crystal & space group & functional & calculated band gap [eV] \\
\hline
C$_{14}$H$_{14}$O$_3$ & P2$_1$ & r²SCAN+rVV10 & 3.10 \\
SnSc & I4$_1$/amd & r2SCAN & 0.00 \\